| formula | symmetry | theory | result |
|---|---|---|---|
| AcFePoO6 | P-31c, no. 163 | r²SCAN+U shifted to the HSE06 gap | refractive index at 589 nm (E ⊥ c) 2.17; refractive index along the c axis at 589 nm 2.06 |
| CaNiPd | Imma | r2SCAN | real dielectric function ε_1(633 nm) -6.5; imaginary part of the dielectric function at 633 nm 17 |
| Ti5Ru4Au | P4/mmm | r2SCAN | G 89.8 GPa; modulus of elasticity in tension 235 GPa; Poisson ratio 0.31; density 9.33 g cm⁻³; K 206 GPa; universal anisotropy index (5G_V/G_R + K_V/K_R − 6) 0.25 |
| EuAmZr2O7 | Imma, no. 74 | HSE06 | computed E_gap 1.08 eV |